Calculated properties

HSE gives lead incorporated on the indium sublattice (Pb_In) (site 2 of 2) in monoclinic GaIn₂P₃ [No. 4] (1 out of 8) a computed largest E_g near the Fermi energy of 0.630 eV and a computed E_LUMO − E_HOMO of 0.000 eV.